DFT results

At the GAM level, the (110) surface plane of K2GeF6 [Fm-3m, #225] (t_film = 5.8 Å) shows an E_vac − E_CBM of 1.90 eV.
According to r2SCAN, the (001) surface plane of InIr4Se8 [F-43m, #216] (t_film = 15.9 Å) has a density of states within about 0.2 eV of the Fermi energy of 0.490 states/eV per atom.
According to HISS, the (100) surface plane of BiCuO3 [Pnma, #62] (t_film = 9.9 Å) has a density of states within about 0.2 eV of the Fermi energy of 0.232 states/eV per atom.
At the HLE17 level, the (100) surface plane of Zn2AgBO4 [I-42m, #121] (t_film = 9.5 Å) shows an ionization potential of 7.81 eV.
According to LDA, Pb incorporated on the Ga sublattice (site 4 of 4) in Al3Ga4InSb8 [R3m, #160] (1/16 substitution) (remark: doubtful: it includes the strain energy of another functional's geometry) has a substitution energy E_sub of 1.06 eV.
According to PBEsol, Ga incorporated on the Al sublattice (4-fold site) in Al5InBa5 [P-6m2, #187] (1/15 substitution) has a substitution energy E_sub of -0.31 eV.
According to HSE06, ordered Mg0.5Hg0.5Te [Pmn2_1, #31] has a cell parameter a of 4.620 Å, a b-axis lattice constant of 9.187 Å, a c of 6.509 Å, a ρ_calc of 5.772 g/cm³, an average nearest-neighbor distance ⟨d_NN⟩ of 2.809 Å and a shortest interatomic contact of 2.798 Å.
At the BLYP level, the (010) surface plane of Al6RhIr5 [Cmmm, #65] (t_film = 19.0 Å) shows a density of states within about 0.2 eV of the Fermi energy of 0.269 states/eV per atom.
At the AM05 level, a neutral Ir self-interstitial in IrScBaO6 [P312, #149] (27-atom cell, μ_i = μ_i(pure element)) (remark: doubtful: it includes the strain energy of another functional's geometry) shows an energy of formation of -0.28 eV.
According to r²SCAN+SOC, Sn4Pd2Ir [R-3m, #166] has a density of states within about 0.2 eV of the Fermi energy of 0.332 states/eV per atom.
According to r²SCAN+rVV10, Si incorporated on the P sublattice in FePS [P2_1/c, #14] (with 12.5% silicon) has a total spin magnetic moment of the cell of 1 μ_B and a maximum spin magnetic moment on a single atom of 1.071 μ_B.
According to PBE0, Zr substituting for Zn (site 2 of 2) in 4H-ZnS [P63mc] (1 in 16) has a calculated widest DOS gap near the Fermi level E_F of 2.548 eV, a calculated gap between the highest occupied and lowest unoccupied levels of 0.909 eV, a total spin magnetic moment of the cell of 1.999 μ_B and a maximum spin magnetic moment on a single atom of 1.183 μ_B. In experiments on undoped ZnS (4H, P63mc), the band gap is 3.85 eV.